Simulation summary

## OH-terminated α-cristobalite SiO₂(101) with 4.9 single Si-OH groups per nm², gain peak (mostly the bend of OH bonded to Si and Zn) in the infrared difference spectrum (after less before, reacting groups only, field normal to the surface, 20 cm-1 line width) of the step Zn-O-H* + Hf(NMe2)4 → Zn-O-Hf(NMe2)3* + HNMe2 (earlier: ZnMe2 binds at O-H and loses Me as CH4, then H2O replaces the grafted group's Me with OH, releasing CH4), slab model with a cell area of 1.6 nm²
r²SCAN+rVV10 results
remark: not checked against measurements; the product may have lower forms
infrared intensity per cell of a single line as high as the gain peak: 28 km/mol

## clean Si(001)-2×1, gain peak (mostly the Ge-H stretch of GeH bonded to three Si) in the infrared difference spectrum (after less before, reacting groups only, field normal to the surface, 20 cm-1 line width) of the step SiH2Cl2(g) → SiHCl2* + H* (at neighbouring atoms of two dimers in one row (bare Ge and bare Ge)), 2.4 nm² cell
r²SCAN+rVV10 results
remark: not checked against measurements; the product may have lower forms
infrared intensity per cell of a single line as high as the gain peak: 15 km/mol